- ZrSSe/SnSe2 heterobilayer (ZrSSe on top, ordered Se-Zr-S from the bottom) under interlayer sliding from AbC AcB to AbC BaC stacking, site letters run upward, cations lowercase and anions uppercase, layers constrained to equal in-plane lattice constants: rev-vdW-DF2 (remark: not checked against measurements; sensitive to the choice of valence shells) Eb in AbC BaC stacking 18.74 meV/Å², sliding energy barrier per unit cell out of AbC BaC stacking 20.28 meV per unit cell, sliding barrier normalized by interface area, out of AbC BaC stacking 1.646 meV/Å², sliding energy barrier per unit cell out of AbC AcB stacking 8.58 meV per unit cell, peak shear stress τ_max, sliding from the AbC BaC stacking 353 MPa
- stack of MoSe2, MoSe2 and WSe2 (bottom to top) in AbA CaC BcB stacking, site letters run upward, cations lowercase and anions uppercase, layers constrained to equal in-plane lattice constants: rev-vdW-DF2 (remark: not checked against measurements; sensitive to the choice of valence shells) Eb per interface 22.59 meV/Å²